Y6MoO12 [R-3], (0001) surface
functional: r²SCAN+rVV10
ionization potential: 6.1 eV

β-iron monoboride [Pnma, orthorhombic]
functional: r2SCAN
shear modulus G: 165 GPa
Young's modulus: 402 GPa
measured: Young's modulus 343 GPa (298 K)

La<sub>17</sub>Sn<sub>6</sub>MoO<sub>36</sub> [P1, triclinic]
functional: r2SCAN
mean atomic volume: 17 Å³/atom

Sc<sub>2</sub>In [P6<sub>3</sub>/mmc, hexagonal]
functional: r2SCAN
shear modulus G: 43 GPa
Young's modulus: 107 GPa

Bi<sub>6</sub>MoO<sub>12</sub> [R-3, rhombohedral]
functional: r2SCAN
net magnetic moment μ: 0.0 μ_B/atom

La<sub>3</sub>GaN [Pm-3m, cubic]
functional: r2SCAN
net magnetic moment μ: 0.0 μ_B/atom

La<sub>2</sub>CoC [Immm, orthorhombic]
functional: r²SCAN+rVV10
maximum local moment m<sub>max</sub>: 0.45 μB
volume magnetization μ<sub>0M</sub>: 0.00 T
abs(P(E<sub>F</sub>)): 0.00 %
energy of the lowest non-ferromagnetic order relative to the ferromagnetic state: -47 meV per magnetic atom

Ba<sub>2</sub>ZnAs<sub>2</sub> [Ibam, orthorhombic]
functional: r2SCAN
density ρ: 5.29 g/cm³
formation energy ΔE<sub>cp</sub> relative to the most competing phases: -64 meV/atom
cohesive energy: 3.42 eV/atom

Mn2VO5 [C2/c], (100) surface
functional: r²SCAN+rVV10
remark: may be polar
surface energy: 1.1 J/m²

Cd2GeSe4 [I-42m]
functional: HSE06
mean atomic volume: 29 Å³/atom

Zn<sub>16</sub>Ti<sub>16</sub>O<sub>47</sub>S [P1, triclinic]
functional: r²SCANh
density ρ: 5.21 g/cm³
formation energy ΔE<sub>cp</sub> relative to the most competing phases: 69 meV/atom

LaAuBi2 [P4/nmm]
functional: rev-vdW-DF2
mean atomic volume: 28 Å³/atom

Cu<sub>33</sub>Ag<sub>7</sub>(001) surface [P1, triclinic]
functional: RPBE
remark: relaxed again to a volume 8% larger than its try's
RPBE adsorption energy of H: -0.10 eV
ΔE<sub>ads</sub>(OH) at the RPBE level: -0.15 eV
difference in adsorption energy (H minus OH) calculated with the RPBE functional: 0.05 eV

In4SiS4 [Pa-3]
functional: r²SCAN, averaged at 300 K, over all directions
average effective mass of holes: 1.36 m_e

ZrTiNbN<sub>4</sub> [Amm2, orthorhombic]
functional: r2SCAN
net magnetic moment μ: 0.0 μ_B/atom

Gd<sub>2</sub>Ru<sub>2</sub>In [P4/mbm, tetragonal]
functional: r2SCAN
mean atomic volume: 22 Å³/atom